Calculated properties

Within rev-vdW-DF2, loss of a C atom from CCHCHCCCHCHC* to the Ir(100) surface, leaving CHCHCCCHCHC* + C* is found to have a stretched C–C distance of the dissociating bond in the transition state of 2.02 Å, an imaginary frequency of the transition state (magnitude, rigid slab) of 434 cm-1, a total net Bader charge of the adsorbed species in the TS geometry of -1.20 e and a ZPVE correction to the forward barrier height of -0.10 eV.

Ta(NMe2)5 adsorbed on bare NiSi(010), in the setting Pnma, whose b is the shortest axis (coverage 0.44 per nm², intact) was studied in r2SCAN+rVV10 (remark: the thin slab distorts; the surface is metastable, as it has a lower form; at best metastable, as a reacted form is lower in r2SCAN+rVV10), where its energy cost of deforming the surface to its adsorbed geometry equals 0.40 eV, its deformation energy of the adsorbate equals 1.75 eV, its interaction energy of adsorbate and substrate frozen in their adsorbed geometries equals -3.73 eV and its non-local van der Waals contribution to the adsorption energy equals -1.05 eV.

gaseous Si(nBu)F3 (name: butyltrifluorosilane) was studied in G0W0@ωB97X-D3(BJ)//ωB97X-D3(BJ) (remark: not checked against measurements), where its binding energy of the occupied level numbered 17 from the HOMO, degenerate sets counted once equals 21.5 eV, its binding energy of the occupied level numbered 18 from the HOMO, degenerate sets counted once equals 23.9 eV, its binding energy of the occupied level numbered 19 from the HOMO, degenerate sets counted once equals 25.8 eV, its binding energy of the occupied level numbered 20 from the HOMO, degenerate sets counted once equals 37.6 eV and its binding energy of the occupied level numbered 21 from the HOMO, degenerate sets counted once equals 38.4 eV.

Within r2SCAN (VASP), Bi substituting for Ag at the (111) coherent twin boundary in cubic metallic silver (#225) (remark: this method missed its lab check) is found to have a Δγ per 1% of sites (dilute random solution estimate) of -1.1 mJ/m².

the reaction Rh(hfac)(CO)2* → Rh(CO)2* + hfac* on Rh(211) precovered with 5.6 CH3 per nm² (1.78 nm² cell, hfac: hexafluoroacetylacetonate) was studied in harmonic transition-state theory on RPBE//rev-vdW-DF2 (remark: a lower path may have been missed; only an estimate, as no saddle converged; may be too fast, as any rise to the separated fragments isn't counted; DFT didn't follow the whole path; the reactant is unbound in this method, so this means little), where its log10(kf/s⁻¹) at 200 °C equals 3.3, its log10(kf/s⁻¹) at 300 °C equals 4.8 and its log10(kf/s⁻¹) at 400 °C equals 5.8.

Mo(321): BH2OC(CH3)(CHC(CH3)(O))* -> BHOC(CH3)(CHC(CH3)(O))* + H* was studied in r2SCAN+rVV10//rev-vdW-DF2 (remark: the same calculation in rev-vdW-DF2 missed its lab check; a lower, chelated state may have been missed), where its forward barrier Ea,fwd, referenced to the adsorbed reactant equals 0.21 eV.

The hafnium-vacancy pair (Hf_Al–V_O) in theta-aluminum(III) oxide (ground-state configuration in each charge state) was studied in hybrid DFT (HSE06) (remark: the supercell may bias an open shell's anisotropy; not checked against measurements), where its thermodynamic transition level ε(0/-1) relative to the valence band maximum at a hydrostatic volumetric strain of -1.5% equals 5.680 eV, its thermodynamic transition level ε(0/-1) relative to the valence band maximum at a hydrostatic volumetric strain of +1.5% equals 5.617 eV, its CTL (0/-1) referenced to the valence band edge, -2% in-plane biaxial strain on (001) equals 5.816 eV, its CTL (0/-1) referenced to the valence band edge, +2% in-plane biaxial strain on (001) equals 5.461 eV, its ε(0/-1) − E_VBM under [100] uniaxial stress at -1% strain equals 5.640 eV and its ε(0/-1) − E_VBM under [100] uniaxial stress at +1% strain equals 5.658 eV.

Within PBE0-D3(BJ)/SMD//B3LYP-D4, the aqueous cleavage of the Al-As bond of Al(OH)2(H2O)-AsH2 (a cluster model of AlAs) by acid hydrolysis with H3O⁺ (3 further explicit waters, etchant at 1 mol/L, an alternative to the lowest path found, hydrolysis) (remark: this method missed its lab check; the metal has fewer neighbors than in many solids, so may react far more easily than its film; the metal may hold too few waters; ωB97M-V's barriers on metals are below measured ones) is found to have a ΔG‡(25 °C, largest rise from reactants or any earlier minimum) of 43.2 kJ mol⁻¹.

Within HSE06 on r2SCAN geometries, an In atom (bonded to 6 O; 3.41 Å from the defect) at an O vacancy with one H 3.7 Å away (charge -1; as H on metal; the missing O was bonded to 2 In and 1 Ga; the metals nearest to the vacant site are In at 2.0 Å, In at 2.0 Å, In at 3.4 Å, In at 3.4 Å and In at 3.5 Å) in amorphous InGaO_x (In/Ga = 3/1) (remark: such values missed their lab check, which had only other elements; a learned potential made the glass; metals trap two of the electrons, and in HSE06 such forms are almost never as stable as charge +1) is found to have a ¹¹⁵In quadrupolar coupling constant C_Q of 332 MHz.

Within transition-state theory on r2SCAN+rVV10, the reaction Si-O + H2S → Si-SH + H-O of one molecule with one Si-O bond in Si2N2O (amorphous) (for one representative 1.64 Å Si–O bond, attacked Si coordinated by 1 O and 3 N, leaving O by 2 Si, Si–O–Si angle 114°) (remark: not checked against measurements; a learned potential made the glass; other bonds change too; the highest of 2 saddles; includes the molecule's move from another atom, where it may react more easily; the attacked bond doesn't fully break; no tunnelling or back reaction) is found to have a log10(A/s⁻¹) at 25 °C (ZPE term included in A) of 14.6, a log₁₀ of the elementary-step rate constant in s⁻¹ once the molecule has reached the bond, at 400 °C of -1.3, a log10(A/s⁻¹) at 400 °C (ZPE term included in A) of 14.0, a log₁₀ of the elementary-step rate constant in s⁻¹ once the molecule has reached the bond, at 900 °C of 5.1 and a log10(A/s⁻¹) at 900 °C (ZPE term included in A) of 13.8.

The magnesium-vacancy pair (Mg_Si–V_C) in 4H-carborundum (ground-state configuration in each charge state) was studied in DFT (r2SCAN) (remark: not checked against measurements), where its relaxation volume (charge state -1, electron reservoir at the VBM) equals 4.5 Å^3, its relaxation volume ΔV_rel of the -1 charge state, Fermi energy at the conduction band edge equals 4.1 Å^3, its strain derivative of the defect formation energy, dE_f/dε, for biaxial tension in the (001) plane, q = -1, EF at the VBM equals 5 meV/%, its strain derivative of the defect formation energy for uniaxial stress along [100] (tensile strain positive), charge state -1, EF at the VBM, minimum over defect orientations equals -10 meV/% and its max ∂E_form/∂ε for [100] uniaxial stress, tension positive, maximum taken over orientations, charge state q = -1, εF = VBM equals 27 meV/%.

The etch step *Al + *OH + HF(g) + H2O(g) → *Al-F + H2O(g) + H2O(g) (HF turning OH into H2O, with H2O as the proton's relay) on (10-10)-oriented AlN with one Al–OH bond per surface Al and one N–H bond per surface N (lateral cell size: 0.93 nm²) was studied in r2SCAN+rVV10 (remark: the surface is metastable, as it has a lower form), where its Al-F distance at the transition state (a bond that the reaction forms) equals 2.56 Å, its O···H distance in the TS, shorter of the two bonds that form equals 1.14 Å, its transition-state O-H distance, longer of the two bonds made equals 1.20 Å, its scissile F–H bond length in the transition structure equals 1.20 Å, its scissile O–H bond length in the transition structure equals 1.21 Å and its scissile O–Al bond length in the transition structure equals 1.81 Å.

An O atom (neighbours In at 2.14 Å (which has 5 O), In at 2.15 Å (5 O), In at 2.26 Å (6 O), In at 2.40 Å (5 O); 2.37 Å from the defect) at an O vacancy (charge +2; the missing O was bonded to 4 In; nearest metals In at 2.1 Å, In at 2.2 Å, In at 2.5 Å, In at 2.6 Å and Zn at 3.4 Å) in amorphous In-Ga-Zn oxide (In:Ga:Zn = 10:1:1) was studied in r2SCAN ΔSCF (remark: not checked against measurements; a learned potential made the glass; without the cell's charged background, about 0.2 eV higher per unit of positive charge), where its O 1s XPS binding energy shift vs. the mean over O atoms in the defect-free film equals 0.19 eV.

the gas-phase oxygen transfer Ru(CH3)Cp(CO) + N2O → RuO(CH3)Cp(CO) + N2 was studied in ωB97X-D3(BJ), where its r(Ru–O) for the bond formed in the first product equals 1.78 Å, its MBO of the newly formed Ru–O bond in product 1 equals 1.48 and its Hirshfeld partial charge on the Ru atom of the first product equals 0.46 e.

A self-supporting film (orientation (100), thickness 0.18 nm) of cubic trimolybdenum silicide (#223) (1 atomic layer, Mo/Si planes on both faces, 300 K, current along the in-plane ⟨100⟩ axis of lower conductance) was studied in PBEsol + non-self-consistent spin-orbit coupling on rescaled r2SCAN geometries (remark: not checked against measurements; partly reconstructed from the ideal cut; functionals differ widely on its moments; very sensitive to the Fermi level), where its ballistic conductance per unit width for a Fermi level shift of -0.2 eV equals 1.59 G₀/nm, its ballistic conductance per unit width for a Fermi level shift of -0.1 eV equals 1.01 G₀/nm, its ballistic conductance per unit width for a Fermi level shift of +0.1 eV equals 2.14 G₀/nm and its ballistic conductance per unit width for a Fermi level shift of +0.2 eV equals 2.74 G₀/nm.

Within r2SCAN+rVV10, a surface Si atom (bonded to Si and 2 Ge, and to Cl of the adsorbate; 0.7 Å below the adsorbate-free surface's top heavy atom) beside intact adsorbed SiMe3Cl on p(2×2) asymmetric-dimer phase of clean Si0.5Ge0.5(100) (adsorbed at an areal density of 0.82/nm²) (remark: one random arrangement of the alloy; at best metastable, as a reacted form is lower) is found to have a bond length d(Si-Si) of 2.36 Å, a minimum bond distance r_min(Si–Ge) of 2.40 Å, a d_max(Si–Ge) of 2.51 Å and a bond length between surface Si and adsorbate Cl of 2.48 Å.